HISS run on interstitial F in a non-crystalline In-Ga-Zn mixed oxide (In:Ga:Zn = 1:3:2 by moles of metal), site where it relaxes to a fluoride ion in the -1 charge state, F coordinated to Ga (2.01 Å) and Zn (2.10 Å), Fermi level at the CBM, relative to ½F2 (remark: a learned potential made the glass; not checked against measurements; one site in one model) finished: formation energy (charge -1) = -3.70 eV
optB88-vdW//rev-vdW-DF2 run on atomic O adsorbed on Al-terminated θ-CuAl2(001) (remark: the same calculation in rev-vdW-DF2 missed its lab check) finished: formation energy (against H2O(g) and H2(g)) = -2.29 eV
optB88-vdW//rev-vdW-DF2 run on CH3N(CH)CH2CH(CH3)O on Ni(111) (remark: the same calculation in rev-vdW-DF2 missed its lab check) finished: formation energy (against CH4(g), NH3(g), H2O(g) and H2(g)) = 4.06 eV
RPBE//rev-vdW-DF2 run on Al(EtCp)(CH3) adsorbed on Al-terminated RuAl(100) (remark: the same calculation in rev-vdW-DF2 missed its lab check) finished: formation energy (against Al(s), CH4(g) and H2(g)) = 8.91 eV
HISS run on interstitial O in non-crystalline In-Zn oxide of metal ratio In:Zn = 1:1, peroxide site, bond lengths at q = 0: O–In 2.16 and 2.16 Å on one end, O–Zn 2.01 Å and O–In 2.23 Å on the other, E_F = E_C, μ_O = ½E(O2) (remark: a learned potential made the glass; not checked against measurements, and a related check on crystals missed; one site in one model) finished: formation energy (charge 0) = 0.56 eV, formation energy (charge -2) = -1.12 eV
RPBE//rev-vdW-DF2 run on SiF2CH3 adsorbed on Si-terminated C54-TiSi2(111) (remark: the same calculation in rev-vdW-DF2 missed its lab check) finished: formation energy (against CH4(g), SiH4(g), HF(g) and H2(g)) = -1.84 eV
rev-vdW-DF2 run on cyclic CH2CHCHCHCHCH adsorbed on the Si-terminated (10-11) surface of hexagonal MoSi2 (remark: this method missed its lab check) finished: formation energy (against CH4(g) and H2(g)) = 5.77 eV
optB88-vdW//rev-vdW-DF2 run on Ti(CH3C(CH2)CH3)F3 adsorbed on Al-terminated γ-TiAl(110) (remark: the same calculation in rev-vdW-DF2 missed its lab check) finished: formation energy (against Ti(s), CH4(g), HF(g) and H2(g)) = -3.83 eV
optB88-vdW//rev-vdW-DF2 run on Al(CH3)Br on W(110) (remark: the same calculation in rev-vdW-DF2 missed its lab check; a bond is so stretched that an adsorbate may be little more than its pieces; some starts fell apart, so it may be short-lived) finished: formation energy (against Al(s), HBr(g), CH4(g) and H2(g)) = -2.74 eV
r2SCAN+rVV10//rev-vdW-DF2 run on CNC(CH2)NC adsorbed on Ru(0001) precovered with 3.9 N per nm², 1.02 nm² cell (remark: the same calculation in rev-vdW-DF2 missed its lab check on clean surfaces; the layer rearranges into a higher form than its reference, and a lower one may exist; the search may have missed a lower arrangement of the layer) finished: formation energy (against CH4(g), NH3(g) and H2(g)) = 7.07 eV, change in adsorption energy from the clean surface (positive if weaker) = 1.23 eV
r2SCAN+rVV10//rev-vdW-DF2 run on COOH adsorbed on Si-terminated Mo3Si(110) (remark: the same calculation in rev-vdW-DF2 missed its lab check) finished: formation energy (against H2O(g), CH4(g) and H2(g)) = 1.64 eV
DFT (r2SCAN) run on one added water molecule (whole or as two hydroxyls) in amorphous InGaZnO4 (cooled at 3 K/ps), at a site beside a void where it rests at charge 0 as two hydroxyls, with O bonded to Ga at 1.91 Å, Zn at 2.01 Å, Zn at 2.09 Å, and O bonded to Ga at 2.01 Å, In at 2.26 Å, Fermi level at the conduction band minimum, against water vapour (remark: a learned potential made the glass; not checked against measurements, and a related check on crystals missed; without dispersion; one site in one model) finished: formation energy (charge 0) = -1.46 eV
HISS run on interstitial O in non-crystalline Ga-Zn oxide of metal ratio Ga:Zn = 1:5, at a site where it rests at charge 0 as a peroxide ion, with O bonded to Zn at 2.03 Å, Zn at 2.04 Å, Zn at 2.06 Å, and O bonded to Zn at 1.93 Å, Zn at 2.10 Å, Fermi level at the conduction band minimum, against ½O2 (remark: a learned potential made the glass; not checked against measurements, and a related check on crystals missed; one site in one model) finished: formation energy (charge 0) = 0.52 eV, formation energy (charge -2) = -2.12 eV
rev-vdW-DF2 run on cyclo[CCH2CH2CHCHCH2CH2CH] adsorbed on Ir(111) precovered with 3.9 O per nm², 1.03 nm² of surface per periodic cell (remark: this method missed its lab check on clean surfaces) finished: formation energy (against CH4(g) and H2(g)) = 6.50 eV, change in adsorption energy from the clean surface (positive if weaker) = 0.31 eV
optB88-vdW//rev-vdW-DF2 run on CH2CH(CH)O on Pt(111) (remark: the same calculation in rev-vdW-DF2 missed its lab check; some starts fell apart, so it may be short-lived) finished: formation energy (against CH4(g), H2O(g) and H2(g)) = 4.00 eV
DD-PBE0 run on N on O's site in amorphous Ga2O3, at an O site originally bonded to Ga at 1.86 Å, Ga at 1.86 Å, Ga at 1.91 Å, Fermi level at the conduction band minimum, against ½N2 and ½O2 (remark: a learned potential made the glass; not checked against measurements, and a related check on crystals missed; one site in one model; includes a lasting rearrangement of the glass) finished: formation energy (charge +1) = 6.14 eV
hybrid DFT (HSE06) run on fluorine-on-oxygen substitutional defect in amorphous indium-gallium-zinc oxide (In:Ga:Zn molar ratio of 5:1:3), where the host O had bonds of 2.06 Å to Zn and 2.09, 2.12 and 2.46 Å to In, Fermi level at the bottom of the conduction band, with respect to 1/2 F2 and 1/2 O2 (remark: a learned potential made the glass; not checked against measurements; one site in one model) finished: formation energy (charge +1) = -1.44 eV
HSE06 (relaxed in HSE06) run on nitrogen-on-oxygen substitutional defect in amorphous indium-gallium-zinc oxide (In:Ga:Zn molar ratio of 2:3:1), O site with Ga–O = 1.83 Å and In–O = 2.01, 2.33 Å before defect formation, E_F = E_CBM, chemical potentials from ½N2 and ½O2 (remark: a learned potential made the glass; not checked against measurements, and a related check on crystals missed; one site in one model) finished: formation energy (charge +1) = 5.80 eV, formation energy (charge 0) = 4.50 eV, formation energy (charge -1) = 3.45 eV
DFT (r2SCAN) run on nitrogen-on-oxygen substitutional defect in amorphous indium-gallium-zinc oxide (In:Ga:Zn molar ratio of 5:1:6), former O site (originally 3 × Zn at 1.94/1.97/2.03 Å, 1 × In at 2.10 Å), E_F at CB edge, vs. 1/2 N2 and 1/2 O2 (remark: a learned potential made the glass; not checked against measurements, and a related check on crystals missed; a single hole may be bound too weakly; one site in one model) finished: formation energy (charge 0) = 4.79 eV
optB88-vdW//rev-vdW-DF2 run on Zn(acac) adsorbed on Cu(111), acac: acetylacetonate (remark: the same calculation in rev-vdW-DF2 missed its lab check) finished: formation energy (against Zn(s), CH4(g), H2O(g) and H2(g)) = 3.96 eV
DFT (r2SCAN) run on interface-adjacent H interstitial in the Al2O3/GaN(0001) heterostructure, 2.0 Å into the amorphous Al2O3 from interface 2, the N face, (000-1), of GaN against Al2O3, bonded to 1 O at charge +1, bonded to 2 Al at charge -1, Fermi level at the VBM of GaN, against H2 molecules (remark: one site in one model; not checked against measurements) finished: formation energy (charge +1) = -0.94 eV, formation energy (charge 0) = 2.41 eV
rev-vdW-DF2 run on N atom adsorbed on the Mo(110) surface (remark: this method missed its lab check) finished: formation energy (against NH3(g) and H2(g)) = -0.95 eV
RPBE//rev-vdW-DF2 run on atomic H adsorbed on Si-terminated CoSi2(111) precovered with 7.2 I per nm², 1.12 nm² cell (remark: the same calculation in rev-vdW-DF2 missed its lab check on clean surfaces) finished: formation energy (against H2(g)) = -0.14 eV, change in adsorption energy from the clean surface (positive if weaker) = 0.13 eV
hybrid DFT (HSE06) run on N_O defect in a-In-Zn-O (In/Zn = 1/2), O site, originally CN = 4 with r(O–Zn) = 1.95, 1.98 Å and r(O–In) = 2.17, 2.28 Å, E_C − E_F = 0, w.r.t. ½N2 and ½O2 (remark: a learned potential made the glass; not checked against measurements, and a related check on crystals missed; one site in one model) finished: formation energy (charge +1) = 5.37 eV, formation energy (charge -1) = 4.64 eV